Computed values

According to GGA-PBEsol, a sheet of WMoS4 has a calculated band gap of 1.71 eV. At the GGA-PBEsol level, SnPb₂Se₂Te(100) surface (No. 71) (t_film = 4.3 Å) shows a calculated band gap of 0.55 eV. At the SCAN level, Co₂CSe (No. 31) shows a calculated band gap of 0.00 eV. At the GGA-PBEsol level, α-quartz GeO₂(0001) surface (No. 152) (t_film = 9.5 Å) shows a calculated band gap of 3.51 eV. As measured, bulk GeO2 (hexagonal, quartz type, P3121) has a band gap of 6.6 eV. According to GGA-PBEsol, CuBiOTe(100) surface (No. 129) (t_film = 4.0 Å) has a calculated band gap of 0.00 eV. As measured, bulk CuBiOTe (P4/nmm) has an optical gap of 0.4 eV (optical absorption). At the PW91 level, wurtzite ZnO(101̄0) surface (No. 186) (t_film = 5.6 Å) shows a calculated band gap of 1.33 eV. When bulk ZnO (P63mc) is measured, the band gap is 3.37 eV (300 K). At the LDA level, Pb₂GeSiO₈ (No. 12) shows a calculated band gap of 0.24 eV. At the PBE+D4 level, SrH₂ (No. 225) shows a calculated band gap of 0.78 eV. At the GGA-PBEsol level, Si₂GeSn(112̄0) surface (No. 160) (H-terminated 8.2 Å slab) shows a calculated band gap of 1.04 eV. At the GGA-PBE level, NaSnSb (No. 186) shows a calculated band gap of 0.00 eV. At the LDA level, an atomically thin sheet of In₂BrI (No. 38) (3 ML) shows a calculated band gap of 0.99 eV. At the GGA-PBEsol level, SnBiSbTe₄ (No. 12) shows a calculated band gap of 0.00 eV. At the HSE06+D3(BJ) level, Bi₃SbTe₆ (No. 8) shows a calculated band gap of 0.44 eV. According to GGA-PBE, monoclinic In₂Ge₂O₇(110) surface (t_film = 10.5 Å) has a calculated band gap of 1.65 eV. In the lab, bulk In2Ge2O7 (C2/m) shows a band gap of 4.43 eV. According to r2SCAN+D3(BJ), NaCuCl₂(112̄0) surface (No. 156) (t_film = 8.1 Å) has a calculated band gap of 2.44 eV. At the HSE level, an atomically thin sheet of HfZrSe₆ shows a calculated band gap of 0.90 eV.